| compound | symmetry | theory | ΔE$_f$ [eV atom⁻¹] |
|---|---|---|---|
| Al1 As1 Ga1 In1 Sb2 | Cc | r2SCAN+D3(BJ)-ATM | -0.3 |
| Hf1 N2 Ti1 Zr1 | R3m | LDA | -1.8 |